Formula, Symmetry, System, Method, Remark, Result
Fe5TiO8, "R-3m, #166", in the Fe5NiO8 lattice, GGA-PBE, -, mean nearest-neighbour distance 1.899 Å; avg. NN distance at the Ti site (6 neighbors) 1.966 Å
Pb3Sn2Se2Te3, I4mm, "+3% uniaxial strain along [110], other dimensions held", GGA-PBE, -, mean nearest-neighbour distance 3.030 Å; smallest first-neighbour distance of tin 3.039 Å; longest Sn–neighbour distance in the first coordination sphere 3.373 Å
CuO, -, sheet, GGA-PBEsol, -, mean nearest-neighbour distance 1.923 Å; thickness between the outermost atoms 0.497 Å; lattice parameter a 3.814 Å; avg. NN distance at the Cu site (4 neighbors) 1.923 Å
LaYAl2O6, "R32, #155", (10-10)-plane biaxial strain: +0.75%, GGA-PBE, "doubtful: the cells may differ in a second way, such as a distortion that only some of them made, so their differences needn't come from the stated change", mean nearest-neighbour distance 2.004 Å; smallest first-neighbour distance of lanthanum 2.401 Å; longest La–neighbour distance in the first coordination sphere 2.479 Å; out-of-plane strain normal to (10-10) -0.526 %